First-principles data

With PBEsol, we obtain for MgSnO3 (R3c) a softest optical mode frequency at q = 0 (negative if unstable) of 186.6 cm⁻¹, a Tr(κL)/3 at 300 K of 15.74 W m-1 K-1, a lattice thermal conductivity perpendicular to the c axis at 300 K of 14.66 W m-1 K-1, a c-axis phonon thermal conductivity κph at T = 300 K of 17.89 W m-1 K-1 and a directionally averaged lattice thermal conductivity at 300 K without isotope scattering of 16.12 W m-1 K-1. Measurements on MgSnO3 (phase not stated) find a thermal conductivity of 0.0761 W/(cm K) (317.3 K, bulk density 5.18 g/cm3, water absorption 0.26%).